Computed values

orthorhombic Cs2Rb2BiH (Cmc21), gap: HSE06, wavelength: 589, thickness: 500
functional: r2SCAN+rVV10 with independent particles and HSE06's gap, where absorption reaches 1 per μm
remark: by direct transitions alone, 0.23 eV above the indirect gap
absorption onset (α = 1 μm⁻¹): 1.26 eV

triclinic CsCrS2 (P-1)
functional: DFT-r2SCAN
volume: 30.9 Å^3/atom

tetragonal CrSnO4 (I41md)
functional: r2SCAN+U
magnetic moment per atom: 0.33 μB per atom

tetragonal PdO (P42/mmc)
functional: DFT-PBE
mass per unit volume: 7.88 g cm⁻³
formation energy ΔEcp relative to the most competing phases: -116 meV atom⁻¹
atomisation energy per atom: 3.87 eV/atom
total density of states (TDOS) at EF: 0.26 per eV per atom
lab value: density 8.3 g/cm³, cohesive energy 741 kJ/mol (heats of formation)

tetragonal CsAgMgSe2 (I-4m2)
functional: HSEsol
theoretical min. direct gap: 2.31 eV
mass per unit volume: 5.11 g cm⁻³
formation energy ΔEcp relative to the most competing phases: -17 meV atom⁻¹

NaMnSbO4 (P4/nmm)
functional: r2SCAN+U
mass per unit volume: 4.84 g cm⁻³
formation energy ΔEcp relative to the most competing phases: 146 meV atom⁻¹

AgPN2 (I-42d)
functional: r2SCAN+rVV10
theoretical Eg: 2.36 eV

orthorhombic LaVO4 (Cmcm)
functional: DFT-r2SCAN
mass per unit volume: 4.67 g cm⁻³
formation energy ΔEcp relative to the most competing phases: 35 meV atom⁻¹
atomisation energy per atom: 6.58 eV/atom

rhombohedral EuO(OH) (R-3m)
functional: DFT-r2SCAN
remark: the magnetic order is undecided
largest atomic magnetic moment: 5.93 μB
saturation magnetization: 1.32 T
energy gain of the FM state over the most stable alternative spin configuration: 0.1 meV per magnetic atom

rhombohedral Rb3Zn2F7 (R3m)
functional: DFT-r2SCAN
magnetic moment per atom: 0.00 μB per atom

hexagonal PaUMo2B6 (P-6m2)
functional: DFT-PBE
volume: 11.9 Å^3/atom

tetragonal K2PdCl6 (I4/mmm)
functional: DFT-r2SCAN
magnetic moment per atom: 0.00 μB per atom

orthorhombic SrV2O6 (Cmce), treated as non-magnetic
functional: r2SCAN+rVV10
formation enthalpy: -2.81 eV/atom

monoclinic Pt5C2O2Cl10 (Cm)
functional: r2SCAN+D4
magnetic moment per atom: 0.00 μB per atom

monoclinic Ba2Cu(PO4)2 (C2/m)
functional: DFT-HSE06
theoretical min. direct gap: 4.18 eV
mass per unit volume: 4.19 g cm⁻³

RbNbF3 (Pm-3m)
functional: DFT-r2SCAN
mass per unit volume: 4.62 g cm⁻³
formation energy ΔEcp relative to the most competing phases: 334 meV atom⁻¹
atomisation energy per atom: 4.57 eV/atom

Y5CoGe3 (P63/mcm)
functional: DFT-r2SCAN
formation enthalpy: -0.69 eV/atom

rhombohedral KMnPO4 (R-3)
functional: r2SCAN+U
mass per unit volume: 3.07 g cm⁻³
lab value: KMnPO4 (phase not stated): density 3.2 g/cm³ (single crystal, 293 K)

Sc3Ni (P6322)
functional: DFT-PBE
mass per unit volume: 3.54 g cm⁻³
atomisation energy per atom: 4.38 eV/atom
total density of states (TDOS) at EF: 1.33 per eV per atom

monoclinic MnBr3 (C2/m)
functional: DFT-r2SCAN
magnetic moment per atom: 0.00 μB per atom

EuMg2Pd (Cmcm)
functional: DFT-r2SCAN
magnetic moment per atom: 0.00 μB per atom

Fe3VO6 (R3)
functional: r2SCAN+U
formation energy ΔEcp relative to the most competing phases: 8 meV atom⁻¹

monoclinic Sr2Co(BO3)2 (C2/m)
functional: r2SCAN+U
magnetic moment per atom: 0.00 μB per atom

monoclinic Cs2Mn3Cl8 (C2/m)
functional: r2SCAN+U+rVV10
largest atomic magnetic moment: 4.49 μB
saturation magnetization: 0.00 T
energy gain of the FM state over the most stable alternative spin configuration: -1 meV per magnetic atom

orthorhombic Cu3FeSnS5 (C222)
functional: DFT-r2SCAN
volume: 19.2 Å^3/atom

rhombohedral GeAsTe (R3m)
functional: DFT-r2SCAN
magnetic moment per atom: 0.00 μB per atom

cubic Rb2CoPtF6 (Fm-3m)
functional: r2SCAN+U
largest atomic magnetic moment: 2.58 μB
saturation magnetization: 0.08 T

cristobalite-type PON (I212121)
functional: DFT-r2SCAN
volume: 12.4 Å^3/atom

monoclinic TlCo2AlO6 (C2/m)
functional: r2SCAN+rVV10
mass per unit volume: 6.72 g cm⁻³
formation energy ΔEcp relative to the most competing phases: 56 meV atom⁻¹
atomisation energy per atom: 5.01 eV/atom

monoclinic NaB3O5 (P21)
functional: r2SCAN+rVV10
formation enthalpy: -2.56 eV/atom
lab value: Na2B6O10 (phase not stated): formation enthalpy -1094.7 kcal/mol (polycrystal, 298 K, solution calorimetry)

Cs2WSe4 (Fd-3m)
functional: DFT-r2SCAN
mass per unit volume: 4.39 g cm⁻³
formation energy ΔEcp relative to the most competing phases: 182 meV atom⁻¹
atomisation energy per atom: 3.66 eV/atom

trigonal Cs2TiF6 (P-3m1)
functional: r2SCAN+rVV10
B0: 31 GPa